Q: What does PBEsol ΔSCF on r2SCAN+rVV10 geometries give for a C atom (in a molecule with no bond to the surface; bonded to 3 H and Si; one of 3 alike) of intact adsorbed SiMe3(NMe2) on Si(100)-(2×1), with one OH and one H on each dimer, and every OH on the same side of the row (coverage 0.85 per nm²) (remark: not checked against measurements)?
A: The C 1s binding energy shift vs. C bound to 3 H and Si in gas-phase DMATMS is -0.60 eV.

Q: What does PBEsol + Landauer transport give for the bcc Mo(001)/O/bcc Mo(001) junction with 6.7 O atoms per nm² (lower layer first, close-packed rows parallel) (remark: the same calculation in r2SCAN missed its lab check on sharp joins of pure metals; an idealized interface)?
A: The specific resistance is 0.483 fΩ m², the 1 − T̄ (T̄ = mean electron transmission probability) is 38.1 % and the specific Landauer conductance (per unit area) is 0.7887 ×10¹⁵ S/m².